DFT results

Task: estimate the r2SCAN+rVV10 result for a free-standing Hf₀.₅Zr₀.₅O₂ slab (parent phase: polar orthorhombic Pca21, orientation: (110), cation layers: 8) (polar axis c, Hf and Zr in alternate planes, with 1 × (3 O replaced by 2 N) on each face per 37 Å² cell) (remark: not checked against measurements).
Answer: effective coordination number (ECoN) of cation layer 7 from the higher-vacuum-level surface 5.9 and effective coordination number (ECoN) of cation layer 8 from the higher-vacuum-level surface 4.7

Task: estimate the r2SCAN+rVV10 result for a free-standing HfO₂ slab (parent phase: polar orthorhombic Pca21, orientation: (110), cation layers: 7) (polar axis c, bare) (remark: not checked against measurements).
Answer: effective coordination number (ECoN) of cation layer 7 from the higher-vacuum-level surface 5.3

Task: estimate the r2SCAN+rVV10 result for a free-standing ZrO₂ slab (parent phase: polar orthorhombic Pca21, orientation: (101), cation layers: 8) (polar axis c, with 5 H2O taken up on each face per 37 Å² cell) (remark: not checked against measurements; it may have no barrier to the lower form; only metastable).
Answer: cation layer 7 effective coordination number (layers numbered from the +P face) 6.7 and cation layer 8 effective coordination number (layers numbered from the +P face) 6.6